First-principles data

When hcp Ru(11-20) under a thin melt-quenched SiO2 layer deposited with about 4 extra O atoms per nm² (layer with 41 atoms nm⁻², mean of 2 structures, cell cross-section 80 Å²) is calculated with PBEsol + Boltzmann transport (remark: the same calculation in r2SCAN missed its lab check; a learned potential made the layer), the degree of diffuse electron scattering, 1 - p (0 when purely specular) is 0.824, the direction-averaged (ρ − ρ_bulk)·d per surface of a thick film is 6.37 μΩ cm nm, the resistivity increase due to surface scattering times film thickness, per surface, for thick films carrying current along [0001] is 3.31 μΩ cm nm and the resistivity increase due to surface scattering times film thickness, per surface, for thick films carrying current along [1-100] is 9.44 μΩ cm nm.